Relaxed structures from a DFT study of the N vacancy at the perfect basal screw dislocation in AlN (P63mc)

They can include metastable forms and reference structures, such as a clean host or a free molecule. Learned potentials proposed many of the starting structures, and made any amorphous part.

The defect in the dipole's cell (Al288N287, charge -1), relaxed in r2SCAN:
575
Lattice="16.2484 -14.9327 1.5532 16.1962 14.9327 -1.5536 0 0 12.4276" pbc="T T T"
N 22.715 7.246 -0.738
Al 10.127 7.763 -0.582
Al 20.923 7.782 -0.504
N 20.928 9.678 -0.471
N 20.949 4.734 -0.388
Al 11.943 5.279 -0.373
N 11.924 7.174 -0.428
N 17.325 7.178 -0.367
Al 15.531 7.765 -0.355
N 15.528 9.661 -0.36
Al 11.923 10.248 -0.443
Al 17.322 10.251 -0.361
N 15.546 4.687 -0.265
Al 17.34 5.28 -0.279
N 17.316 12.148 -0.294
Al 15.521 12.737 -0.267
Al 20.949 2.832 -0.189
N 11.927 2.188 -0.145
N 17.342 2.2 -0.065
Al 15.547 2.788 -0.1
N 15.566 -0.294 0.146
Al 17.357 0.302 0.142
Al 29.068 2.796 0.142
Al 11.959 0.286 0.171
N 3.771 2.192 0.18
N 25.479 2.228 0.168
N 17.357 -2.781 0.325
Al 15.565 -2.192 0.285
N 20.974 -0.279 0.252
N 11.969 -2.789 0.359
Al 20.972 -2.175 0.437
N 10.199 -0.31 0.355
Al 22.738 0.408 0.371
Al 10.178 -2.197 0.496
Al 7.442 2.781 0.523
Al 25.503 5.359 0.506
N 10.174 -5.243 0.591
N 7.44 4.675 0.591
Al 22.766 -4.657 0.669
N 22.76 -2.753 0.671
Al 23.793 3.012 0.799
N 23.721 4.903 0.759
Al 23.653 7.754 0.816
Al 6.535 -4.682 0.905
N 6.52 -2.778 0.944
N 26.377 -5.272 0.952
Al 9.225 5.265 0.963
N 9.212 7.162 0.953
Al 26.375 -2.18 1.06
N 20.023 7.184 1.076
Al 12.833 7.764 1.131
N 12.832 9.657 1.116
Al 20.021 10.25 1.104
N 28.167 -2.792 1.2
Al 4.729 -2.209 1.161
N 26.386 -0.292 1.194
N 9.176 2.181 1.248
N 12.85 4.684 1.206
Al 20.044 5.285 1.181
N 14.628 7.174 1.199
Al 18.23 7.766 1.176
N 18.225 9.663 1.183
Al 14.624 10.25 1.194
Al 6.479 0.314 1.297
N 18.253 4.688 1.281
Al 14.642 5.278 1.269
N 14.619 12.145 1.27
Al 18.22 12.734 1.267
N 4.717 -0.31 1.365
N 31.768 -0.298 1.428
Al 28.159 0.298 1.382
Al 12.844 2.789 1.392
Al 1.111 0.296 1.453
N 14.631 2.194 1.463
N 20.087 2.196 1.458
Al 18.273 2.787 1.462
N 14.659 -12.738 1.65
Al 18.239 -12.141 1.691
N 12.877 -0.301 1.74
N 18.27 -0.291 1.72
Al 14.658 0.295 1.678
N 28.158 2.197 1.672
N 18.258 -10.242 1.837
Al 14.671 -9.651 1.834
Al 20.068 0.302 1.773
Al 4.68 2.798 1.777
Al 26.368 2.799 1.787
N 12.882 -10.237 1.876
Al 20.049 -9.646 1.932
N 14.666 -7.754 1.908
Al 18.258 -7.164 1.939
N 18.264 -5.269 1.939
Al 14.666 -4.681 1.92
N 14.664 -2.786 1.851
Al 12.872 -2.196 1.888
Al 18.265 -2.19 1.871
Al 9.222 0.265 1.901
N 6.433 2.166 1.939
N 20.051 -7.754 2.031
Al 12.871 -7.161 1.968
N 12.872 -5.268 1.989
Al 20.06 -4.675 2.026
N 20.055 -2.779 1.985
N 26.378 4.698 2.028
N 9.282 -7.688 2.117
N 9.239 -2.778 2.091
N 23.65 -0.184 2.138
Al 6.505 5.262 2.133
N 23.673 -5.274 2.239
Al 9.252 -4.682 2.17
Al 23.648 -2.119 2.25
Al 23.668 -7.173 2.257
N 7.458 -5.264 2.431
Al 22.764 5.258 2.401
N 22.728 7.178 2.391
Al 25.458 -4.663 2.485
Al 7.454 -2.2 2.488
Al 10.128 7.76 2.519
N 25.438 -2.758 2.576
N 10.157 4.675 2.563
Al 20.941 7.759 2.607
N 20.936 9.661 2.635
N 3.815 -2.786 2.716
N 7.5 -0.303 2.704
N 20.967 4.678 2.732
Al 11.943 5.278 2.731
N 11.925 7.174 2.677
N 17.325 7.175 2.736
N 15.528 9.66 2.746
Al 11.924 10.244 2.662
Al 17.323 10.248 2.746
Al 29.069 -2.193 2.78
Al 25.433 0.292 2.768
Al 10.153 2.79 2.788
N 15.543 4.686 2.837
Al 17.339 5.278 2.822
Al 15.531 7.764 2.75
N 17.316 12.145 2.812
Al 15.521 12.736 2.838
N 29.071 -0.298 2.926
N 2.019 -0.3 2.98
Al 3.803 0.3 2.969
Al 30.854 0.295 2.999
N 11.928 2.187 2.958
N 17.326 2.195 3.02
Al 15.54 2.788 2.996
Al 20.988 2.753 3.022
N 17.339 -12.739 3.22
Al 15.548 -12.145 3.227
N 15.562 -0.297 3.249
Al 17.353 0.298 3.244
Al 11.959 0.285 3.276
N 25.475 2.144 3.336
N 3.771 2.191 3.287
Al 23.665 2.802 3.313
Al 29.038 2.787 3.258
N 15.565 -10.247 3.374
Al 17.355 -9.653 3.397
N 17.354 -2.788 3.425
Al 15.564 -2.195 3.39
N 20.942 -0.31 3.397
N 20.957 -10.237 3.486
Al 11.972 -9.65 3.458
N 11.966 -7.75 3.525
N 17.356 -7.758 3.48
Al 15.562 -7.168 3.466
N 15.564 -5.273 3.474
Al 17.359 -4.682 3.483
N 11.967 -2.793 3.466
N 10.199 -0.312 3.461
Al 20.96 -7.173 3.604
N 20.965 -5.278 3.594
Al 11.967 -4.685 3.551
Al 10.177 -2.2 3.603
Al 20.953 -2.202 3.557
Al 7.443 2.781 3.629
Al 25.45 5.27 3.638
Al 10.173 -7.15 3.675
N 10.172 -5.255 3.713
Al 22.703 0.353 3.713
N 7.44 4.675 3.697
N 22.753 -7.773 3.782
Al 22.757 -4.676 3.768
N 22.742 -2.783 3.773
N 23.678 4.653 3.936
Al 23.642 7.74 3.929
N 26.377 -5.276 4.049
Al 6.537 -4.687 4.012
N 6.521 -2.783 4.053
Al 9.226 5.264 4.07
N 9.214 7.162 4.059
Al 26.374 -2.191 4.181
N 20.023 7.168 4.177
Al 12.833 7.761 4.237
N 12.833 9.653 4.222
Al 20.026 10.238 4.209
N 28.169 -2.798 4.306
Al 4.73 -2.211 4.269
N 26.385 -0.314 4.326
N 12.848 4.683 4.311
Al 20.038 5.267 4.282
N 14.628 7.174 4.304
Al 18.232 7.758 4.28
N 18.228 9.657 4.289
Al 14.625 10.247 4.3
Al 6.479 0.314 4.403
N 9.178 2.18 4.353
N 18.232 4.693 4.385
Al 14.64 5.277 4.374
N 14.623 12.143 4.375
Al 18.222 12.73 4.372
N 4.717 -0.311 4.473
N 31.769 -0.299 4.531
Al 28.145 0.296 4.498
Al 12.841 2.788 4.497
Al 1.111 0.294 4.559
N 14.627 2.193 4.565
N 19.96 2.18 4.562
Al 18.209 2.794 4.561
N 14.641 -12.739 4.76
Al 18.238 -12.142 4.798
N 12.874 -0.303 4.845
N 18.23 -0.31 4.831
Al 14.655 0.293 4.782
N 28.118 2.196 4.795
N 18.257 -10.244 4.944
Al 14.66 -9.658 4.942
Al 20.015 0.294 4.892
Al 4.681 2.798 4.884
Al 26.298 2.784 4.945
N 12.869 -10.247 4.988
Al 20.048 -9.649 5.04
N 14.662 -7.76 5.016
Al 18.254 -7.172 5.046
N 18.253 -5.28 5.046
Al 14.663 -4.686 5.027
N 14.662 -2.79 4.957
Al 12.87 -2.199 4.994
Al 18.252 -2.203 4.98
Al 9.222 0.265 5.006
N 6.435 2.166 5.046
N 20.049 -7.757 5.139
Al 12.866 -7.171 5.076
N 12.87 -5.276 5.097
Al 20.05 -4.699 5.131
N 20.033 -2.815 5.091
N 9.25 -7.757 5.231
N 9.237 -2.781 5.2
N 23.706 -0.362 5.247
N 26.364 4.68 5.156
Al 6.506 5.261 5.241
N 23.672 -5.281 5.346
Al 9.248 -4.684 5.28
Al 23.667 -7.179 5.363
Al 23.671 -2.225 5.358
N 7.456 -5.279 5.54
Al 22.746 5.181 5.542
N 22.735 7.123 5.5
Al 25.469 -4.696 5.597
Al 7.453 -2.199 5.595
Al 10.131 7.751 5.631
N 25.461 -2.81 5.693
N 10.157 4.675 5.671
Al 20.946 7.735 5.71
N 20.941 9.645 5.74
N 3.818 -2.795 5.823
N 7.5 -0.303 5.81
N 20.934 4.672 5.835
Al 11.944 5.276 5.839
N 11.928 7.17 5.784
N 17.323 7.177 5.843
Al 11.928 10.239 5.77
Al 29.074 -2.197 5.884
Al 25.409 0.282 5.896
Al 10.153 2.789 5.895
N 15.534 4.687 5.945
Al 17.33 5.282 5.929
Al 15.53 7.764 5.856
N 15.528 9.659 5.852
Al 17.324 10.245 5.851
N 17.319 12.143 5.918
Al 15.525 12.734 5.943
N 29.081 -0.302 6.029
N 2.022 -0.303 6.085
Al 3.804 0.3 6.075
Al 30.86 0.293 6.102
N 22.487 2.001 6.129
N 11.928 2.187 6.065
N 17.297 2.193 6.135
Al 15.521 2.789 6.107
Al 20.875 2.759 6.091
N 17.337 -12.74 6.326
Al 15.546 -12.146 6.329
N 15.547 -0.302 6.359
Al 11.959 0.285 6.382
Al 17.333 0.295 6.354
N 3.772 2.191 6.393
Al 29.043 2.788 6.354
N 15.563 -10.248 6.48
Al 17.353 -9.655 6.504
N 17.347 -2.794 6.538
Al 15.558 -2.198 6.499
N 20.887 -0.378 6.488
N 25.4 2.173 6.515
N 20.957 -10.237 6.593
Al 11.956 -9.661 6.567
N 11.956 -7.759 6.632
N 17.354 -7.761 6.59
Al 15.56 -7.17 6.572
N 15.561 -5.276 6.582
Al 17.355 -4.687 6.592
N 11.964 -2.798 6.572
N 10.198 -0.312 6.566
Al 20.959 -7.177 6.714
N 20.959 -5.284 6.706
Al 11.962 -4.692 6.655
Al 10.176 -2.198 6.709
Al 20.934 -2.241 6.659
Al 22.656 0.261 6.654
Al 7.443 2.781 6.737
Al 10.157 -7.175 6.777
N 10.166 -5.273 6.815
N 7.441 4.675 6.806
Al 25.443 5.26 6.758
N 22.753 -7.774 6.891
Al 22.755 -4.695 6.884
N 22.734 -2.808 6.89
Al 23.642 7.739 7.028
Al 6.535 -4.687 7.117
N 23.668 4.663 7.115
N 26.383 -5.289 7.164
N 6.52 -2.784 7.159
Al 23.65 2.755 7.215
Al 9.227 5.262 7.179
N 9.216 7.159 7.17
Al 26.386 -2.202 7.282
N 20.021 7.174 7.285
Al 12.833 7.76 7.345
N 12.835 9.652 7.331
Al 20.026 10.237 7.311
N 28.179 -2.804 7.413
Al 4.73 -2.21 7.375
N 26.409 -0.32 7.424
N 12.846 4.683 7.421
Al 20.026 5.275 7.383
N 14.628 7.174 7.412
Al 18.228 7.761 7.386
N 18.227 9.659 7.396
Al 14.627 10.247 7.407
Al 6.479 0.315 7.51
N 9.178 2.182 7.461
N 18.223 4.695 7.492
Al 14.638 5.278 7.483
N 14.628 12.141 7.482
Al 18.222 12.73 7.479
N 4.718 -0.312 7.579
N 31.775 -0.3 7.636
Al 28.167 0.288 7.599
Al 12.837 2.789 7.608
Al 1.116 0.294 7.664
N 14.62 2.193 7.68
N 19.93 2.181 7.68
Al 18.188 2.794 7.673
N 14.644 -12.74 7.863
Al 18.24 -12.142 7.902
N 18.222 -0.31 7.94
Al 14.649 0.293 7.893
N 28.155 2.189 7.901
N 18.258 -10.244 8.049
Al 14.661 -9.656 8.046
N 12.87 -0.304 7.953
Al 20.007 0.296 7.974
Al 4.681 2.799 7.991
Al 26.373 2.797 8.042
N 12.871 -10.246 8.093
Al 20.049 -9.649 8.148
N 14.66 -7.759 8.122
Al 14.662 -4.685 8.133
N 14.659 -2.79 8.066
Al 12.868 -2.2 8.1
Al 18.248 -2.202 8.089
Al 9.223 0.268 8.113
N 20.05 -7.757 8.249
Al 12.864 -7.169 8.178
Al 18.255 -7.17 8.154
N 12.869 -5.275 8.201
N 18.254 -5.278 8.155
Al 20.051 -4.694 8.247
N 20.032 -2.808 8.217
N 6.434 2.167 8.152
N 9.246 -7.764 8.343
N 9.238 -2.781 8.304
N 23.715 -0.327 8.297
N 26.387 4.691 8.265
Al 6.506 5.263 8.35
Al 9.247 -4.684 8.381
Al 23.67 -7.181 8.474
N 23.676 -5.284 8.458
Al 23.675 -2.205 8.452
N 7.455 -5.28 8.641
N 22.729 7.17 8.611
Al 25.47 -4.693 8.703
Al 7.454 -2.196 8.7
Al 22.732 5.261 8.671
Al 10.131 7.755 8.739
N 25.463 -2.801 8.795
N 10.157 4.675 8.78
Al 20.935 7.757 8.819
N 20.937 9.66 8.849
N 3.817 -2.795 8.926
N 7.501 -0.301 8.915
N 20.934 4.702 8.94
Al 11.944 5.277 8.948
N 11.928 7.171 8.893
Al 11.928 10.241 8.877
Al 29.082 -2.2 8.991
Al 25.439 0.282 8.974
N 22.648 2.159 9.013
Al 10.153 2.79 9.005
Al 17.327 5.284 9.038
N 17.321 7.18 8.951
Al 15.528 7.765 8.965
N 15.527 9.66 8.961
Al 17.322 10.248 8.958
N 17.318 12.145 9.025
N 29.095 -0.306 9.133
Al 20.91 2.791 9.14
N 15.534 4.688 9.054
Al 15.523 12.735 9.052
N 2.022 -0.303 9.192
Al 3.804 0.302 9.181
Al 30.872 0.293 9.207
N 11.928 2.188 9.177
Al 15.521 2.79 9.22
N 17.297 2.196 9.254
N 17.343 -12.741 9.43
Al 15.555 -12.145 9.43
N 15.549 -0.299 9.468
Al 11.959 0.286 9.491
Al 17.336 0.299 9.463
N 3.772 2.192 9.5
Al 29.077 2.796 9.455
N 15.568 -10.246 9.583
Al 17.357 -9.652 9.61
N 17.348 -2.788 9.65
Al 15.559 -2.195 9.606
N 20.939 -0.307 9.577
N 25.423 2.2 9.584
N 20.958 -10.237 9.7
Al 11.971 -9.646 9.671
N 17.356 -7.757 9.698
N 11.961 -7.748 9.738
Al 15.562 -7.166 9.677
N 15.563 -5.272 9.688
Al 17.357 -4.681 9.7
N 11.966 -2.794 9.68
N 10.199 -0.309 9.673
Al 22.703 0.344 9.688
Al 20.962 -7.171 9.822
N 20.967 -5.276 9.816
Al 11.965 -4.686 9.76
Al 10.177 -2.195 9.814
Al 20.957 -2.198 9.76
Al 7.443 2.782 9.845
Al 10.162 -7.162 9.877
N 10.169 -5.263 9.916
N 7.441 4.676 9.913
Al 25.461 5.301 9.855
N 22.754 -7.773 10.001
Al 22.761 -4.677 9.99
N 22.747 -2.783 9.992
Al 23.65 7.789 10.128
Al 6.535 -4.678 10.219
N 23.682 4.718 10.204
N 26.383 -5.284 10.272
N 6.52 -2.777 10.262
Al 23.693 2.821 10.322
Al 9.226 5.266 10.286
N 9.214 7.164 10.277
Al 26.391 -2.193 10.382
N 20.014 7.188 10.392
N 12.832 9.656 10.44
Al 20.021 10.25 10.418
N 28.181 -2.801 10.518
Al 4.728 -2.208 10.479
N 26.423 -0.307 10.511
N 12.849 4.684 10.53
Al 20.02 5.291 10.49
N 14.628 7.175 10.522
Al 12.833 7.763 10.454
Al 18.223 7.767 10.494
N 18.224 9.664 10.503
Al 14.625 10.249 10.516
Al 6.479 0.316 10.617
N 9.177 2.181 10.569
N 18.23 4.696 10.598
Al 14.641 5.279 10.594
N 14.623 12.144 10.591
Al 18.22 12.734 10.587
N 4.717 -0.309 10.685
N 31.774 -0.299 10.747
Al 28.182 0.294 10.696
Al 12.841 2.789 10.719
Al 1.115 0.295 10.772
N 14.628 2.196 10.795
N 19.995 2.208 10.759
Al 18.223 2.796 10.77
N 14.665 -12.74 10.967
Al 18.241 -12.141 11.01
N 18.252 -0.295 11.041
Al 14.654 0.295 11.003
N 28.187 2.196 10.989
N 12.874 -0.301 11.062
Al 20.039 0.32 11.079
Al 4.68 2.799 11.098
Al 26.425 2.83 11.102
N 12.888 -10.238 11.193
N 18.259 -10.242 11.156
Al 14.674 -9.649 11.151
N 14.666 -7.753 11.228
Al 14.666 -4.68 11.24
N 14.663 -2.785 11.175
Al 12.87 -2.196 11.208
Al 18.26 -2.191 11.192
Al 9.222 0.265 11.221
Al 20.05 -9.646 11.254
Al 12.873 -7.158 11.282
Al 18.259 -7.163 11.261
N 12.873 -5.266 11.306
N 18.263 -5.268 11.261
N 20.05 -2.78 11.316
N 6.433 2.167 11.26
N 26.412 4.722 11.347
N 20.051 -7.753 11.356
N 9.251 -7.731 11.446
Al 20.06 -4.675 11.351
N 9.241 -2.769 11.409
N 23.731 -0.279 11.389
Al 9.254 -4.668 11.484
Al 6.505 5.264 11.455
Al 23.669 -7.172 11.581
N 23.676 -5.271 11.565
Al 23.681 -2.166 11.552
N 7.462 -5.246 11.743
Al 22.728 5.36 11.724
Al 25.469 -4.679 11.807
Al 7.453 -2.197 11.808
N 25.463 -2.785 11.893
N 10.157 4.675 11.886
N 3.815 -2.786 12.033
N 7.5 -0.302 12.024
N 22.687 2.218 11.996
Al 29.075 -2.196 12.1
Al 25.464 0.322 12.05
Al 10.152 2.79 12.111
N 29.083 -0.3 12.245
N 2.019 -0.3 12.301
Al 3.803 0.301 12.289
Al 30.864 0.295 12.318
N 17.345 -12.74 12.539
Al 15.557 -12.143 12.542
N 15.57 -10.244 12.692
Al 17.359 -9.65 12.718
N 20.958 -10.237 12.807
Al 11.993 -9.631 12.77
N 17.358 -7.754 12.803
N 11.973 -7.735 12.841
Al 15.564 -7.163 12.785
N 15.566 -5.268 12.795
Al 17.361 -4.676 12.806
Al 20.964 -7.163 12.927
N 20.973 -5.265 12.919
Al 11.971 -4.679 12.868
Al 10.179 -7.135 12.976
N 22.753 -7.771 13.105
